{"formula": "B2Se2ClF", "sg": "Amm2, #38", "xc": "rVV10", "computed band gap [eV]": 1.98}
{"formula": "Ca2AuB", "sg": "R3m, #160", "case": "with the lattice vectors of Ca2IrB", "xc": "DFT (PBEsol)", "remark": "doubtful", "mean Fermi velocity [10⁵ m/s]": 3.821}